{"formula": "zirconium titanium silicide ZrTi₃Si₄", "sg": "Pmc2₁, #26", "case": "Pmc21-type order, 40% pairs of dissimilar atoms", "xc": "PBE", "remark": "doubtful: it includes the strain energy of another functional's geometry", "formation energy [eV/atom]": -0.79}
{"formula": "indium scandium aluminum nitride In₂ScAl₂N₅", "sg": "R3m, #160", "xc": "PET-OMat-S (machine-learned potential)", "formation energy [eV/atom]": -0.79}
{"formula": "GeZr3O8", "sg": "Pmm2", "xc": "PBEsol", "remark": "doubtful: it includes the strain energy of another functional's geometry", "formation energy [eV/atom]": -2.97}
{"formula": "Mg₂CdPI₂Cl", "sg": "P4/mmm, #123", "xc": "PET-OMAD-S (machine-learned potential)", "formation energy [eV/atom]": -0.75}